First-principles data

K2NiF4-type Ca2GeO4 [I4/mmm, tetragonal] by DD-RSH-CAM -> onset of strong absorption (10 per μm) 7.764 eV, reflectance at 589 nm 7.794 %, refractive index at 589 nm 1.775, extinction coefficient at 589 nm 0.000, refractive index at 193 nm 1.988, extinction coefficient at 193 nm 0.000
Cd4Hf3O12Sn [P-1, triclinic] by GGA-PBEsol -> onset of strong absorption (10 per μm) 3.638 eV, reflectance at 589 nm 16.87 %, refractive index at 589 nm 2.394, extinction coefficient at 589 nm 0.002, refractive index at 193 nm 2.364, extinction coefficient at 193 nm 1.423
Ti4Co3IrBi4 [P-43m] by mBJ -> onset of strong absorption (10 per μm) 1.589 eV, reflectance at 589 nm 59.87 %, refractive index at 589 nm 5.324, extinction coefficient at 589 nm 3.615, refractive index at 193 nm 1.582, extinction coefficient at 193 nm 2.211
Al4As3B2N2P [P1, triclinic] by GW (G₀W₀@r2SCAN) -> onset of strong absorption (10 per μm) 3.241 eV, reflectance at 589 nm 25.93 %, refractive index at 589 nm 3.074, extinction coefficient at 589 nm 0.046, refractive index at 193 nm 2.658, extinction coefficient at 193 nm 2.633
K2CuAuI6 [I4/mmm] by AM05 -> onset of strong absorption (10 per μm) 0.835 eV, refractive index at 589 nm 1.530, extinction coefficient at 589 nm 0.782, refractive index at 193 nm 2.200, extinction coefficient at 193 nm 1.457
ordered Ga0.4Al0.6P [Cm, monoclinic], uniaxially strained by -1.5% along [100] by HSE06 hybrid DFT -> onset of strong absorption (10 per μm) 3.874 eV, reflectance at 589 nm 24.93 %, refractive index at 589 nm 2.994, extinction coefficient at 589 nm 0.000, refractive index at 193 nm 2.253, extinction coefficient at 193 nm 3.087
BaCu2Se2 [Pnma, orthorhombic], +3% (001) biaxial strain, out-of-plane dimension fixed by GGA-PBEsol -> onset of strong absorption (10 per μm) 1.719 eV, reflectance at 589 nm 35.73 %, refractive index at 589 nm 3.773, extinction coefficient at 589 nm 0.837, refractive index at 193 nm 1.822, extinction coefficient at 193 nm 2.158
ordered HgSe0.75S0.25 [Pm, monoclinic] by HSE06+D3(BJ) -> onset of strong absorption (10 per μm) 3.107 eV, refractive index at 589 nm 3.060, extinction coefficient at 589 nm 0.001, refractive index at 193 nm 1.437, extinction coefficient at 193 nm 2.146
GeO3Zr [Pm-3m, cubic] by r2SCAN meta-GGA -> onset of strong absorption (10 per μm) 2.750 eV, reflectance at 589 nm 28.31 %, refractive index at 589 nm 3.272, extinction coefficient at 589 nm 0.069, refractive index at 193 nm 1.405, extinction coefficient at 193 nm 1.562
AgCuHf2K2Se6 [Amm2, orthorhombic] by r2SCAN meta-GGA -> onset of strong absorption (10 per μm) 2.156 eV, reflectance at 589 nm 31.49 %, refractive index at 589 nm 3.515, extinction coefficient at 589 nm 0.369, refractive index at 193 nm 1.873, extinction coefficient at 193 nm 1.632
AsB2InNP [Pm, monoclinic] by r2SCAN meta-GGA -> onset of strong absorption (10 per μm) 2.624 eV, reflectance at 589 nm 29.64 %, refractive index at 589 nm 3.372, extinction coefficient at 589 nm 0.237, refractive index at 193 nm 2.457, extinction coefficient at 193 nm 2.485
BaBiLaO6Sr [Cm, monoclinic], lattice parameters set to BaSrLaTaO6 values by HSE06 hybrid DFT -> onset of strong absorption (10 per μm) 4.674 eV, reflectance at 589 nm 10.99 %, refractive index at 589 nm 1.992, extinction coefficient at 589 nm 0.000, refractive index at 193 nm 2.045, extinction coefficient at 193 nm 0.100
GePt2S4Se2 [P3m1] by r2SCAN+rVV10 -> onset of strong absorption (10 per μm) 1.465 eV, reflectance at 589 nm 45.13 %, refractive index at 589 nm 4.107, extinction coefficient at 589 nm 1.965, refractive index at 193 nm 2.335, extinction coefficient at 193 nm 1.914
Ba2ClKO6 [R-3m, rhombohedral] by r2SCAN50 -> onset of strong absorption (10 per μm) 9.224 eV, reflectance at 589 nm 6.727 %, refractive index at 589 nm 1.700, extinction coefficient at 589 nm 0.000, refractive index at 193 nm 1.801, extinction coefficient at 193 nm 0.000
Sr2ZrTiO6 [P4/mmm] by r2SCAN meta-GGA -> onset of strong absorption (10 per μm) 3.579 eV, reflectance at 589 nm 15.56 %, refractive index at 589 nm 2.303, extinction coefficient at 589 nm 0.000, refractive index at 193 nm 2.346, extinction coefficient at 193 nm 0.832
HfLaO6Sb [P312, trigonal], +1% (11-20) biaxial strain, out-of-plane dimension fixed by PBEsol0 -> onset of strong absorption (10 per μm) 6.521 eV, reflectance at 589 nm 8.984 %, refractive index at 589 nm 1.856, extinction coefficient at 589 nm 0.000, refractive index at 193 nm 2.372, extinction coefficient at 193 nm 0.097